Computed values

SrCa2O3 (space group P-3m1) | HSE06 | HSE06 Fermi surface complexity factor for electrons: 3.5 | effective mass m* of electrons along the axis of smallest mass from the HSE06 hybrid functional: 0.53 m₀ | largest principal electron effective mass (HSE06): 0.58 m₀ | min[E_CB2(k) − E_CB1(k)] for k near the CBM (HSE06): 2.11 eV | assured electron complexity factor (HSE06): 3.5 | assured conduction-band density of states effective mass at the HSE06 level: 1.26 m₀
TiSi₅O₁₂ (space group No. 5) | HSE06 | calculated E_gap: 6.4 eV